{"formula": "low-density a-InGaZnO4 (ρ = 5.53 g/cm³)", "case": "O atom (bonded to 1 In, 1 Ga and 2 Zn; 3.54 Å from the defect) at interstitial H (charge -1; as a hydroxyl; nearest metals Zn at 2.6 Å, In at 2.8 Å, Ga at 2.9 Å, Ga at 2.9 Å and In at 3.1 Å)", "xc": "LAK on r2SCAN geometries", "remark": "such values missed their lab check; a learned potential made the glass; it may ionize in a larger cell; metals trap two of the electrons, and in HSE06 such forms are almost never as stable as charge +1", "quadrupole coupling C_Q of ¹⁷O [MHz]": 3.20}